Computed values

| Formula | System | Method | Remark | Sliding barrier per area [meV/Å²] | Peak interlayer shear stress [MPa] | 2D elastic constant C11 of one layer [N/m] | 2D elastic constant C12 of one layer [N/m] |
|---|---|---|---|---|---|---|---|
| MoSSe bilayer on the AbA BcB-to-AbA CaC sliding path, upper layer S-Mo-Se and lower layer Se-Mo-S (bottom to top) | ε_biaxial = +2%, registry given bottom first, anions in caps | r2SCAN+rVV10 | not checked against measurements | 1.811 | 479 | 114.5 | 28.1 |
| bilayer of H-MoSTe (Te-Mo-S from the bottom) on H-MoSTe (S-Mo-Te from the bottom) sliding from AbA BcB to AbA CaC stacking | registry given bottom first, anions in caps | r2SCAN+rVV10 | not checked against measurements | 1.285 | 335 | 114.6 | 24.9 |